Relaxed structures from a DFT study of an SnS-type monolayer of SnTe

They can include metastable forms, forms that only their symmetry keeps from distorting, and reference structures, such as a clean host or a free molecule. Many lattices were held, and may come from another functional.

A free-standing sheet (2 Sn and 2 Te atoms), relaxed in r2SCAN+rVV10:
4
Lattice="4.6051 0 0 0 4.5005 0 0 0 18" pbc="T T F"
Te 1.234 0 7.105
Sn 2.789 2.25 8.263
Sn 4.509 0 9.737
Te 1.459 2.25 10.895

A free-standing sheet (2 Sn and 2 Te atoms), relaxed in r2SCAN:
4
Lattice="4.6895 0 0 0 4.505 0 0 0 18" pbc="T T F"
Te 1.277 0 7.108
Sn 2.826 2.253 8.284
Sn 4.606 0 9.716
Te 1.465 2.253 10.892

A free-standing sheet (2 Sn and 2 Te atoms), relaxed in PBEsol:
4
Lattice="4.4731 0 0 0 4.4732 0 0 0 18" pbc="T T F"
Te 1.133 0 7.121
Sn 2.743 2.237 8.191
Sn 4.346 0 9.809
Te 1.483 2.237 10.879

A free-standing sheet (2 Sn and 2 Te atoms), relaxed in LDA:
4
Lattice="4.4359 0 0 0 4.436 0 0 0 18" pbc="T T F"
Te 1.116 0 7.143
Sn 2.734 2.218 8.184
Sn 4.296 0 9.816
Te 1.479 2.218 10.857
